DFT results

crystal & space group & system & method & remark & ¹H A-tensor principal component of least magnitude [MHz] & middle principal ¹H HFC value by magnitude [MHz] & largest-magnitude eigenvalue of A(¹H) [MHz] \\
\hline
monoclinic HfO2 & P21/c & Ba on Hf's site next to interstitial H, charge 0, spin 1/2, about C1 symmetry, nucleus: H with 1 O at 0.97 Å, 1 Hf at 2.37 Å and 1 Ba at 2.95 Å, part of the defect, 5.6 Å from the atom with the most spin & HSE06 hybrid DFT & this charge is never the stable one & -0.62 & -0.79 & 1.45 \\
theta-Al$_{2}$O$_{3}$ & - & v$_{Al}$–H$_{i}$ center, charge -1, spin 1/2, on the Al site with 4 O at a mean 1.77 Å, about Cs symmetry, nucleus: H with 1 O at 0.97 Å, part of the defect, 6.23 Å from the atom with the most spin & HSE06 hybrid DFT & - & -0.23 & -0.35 & 0.58 \\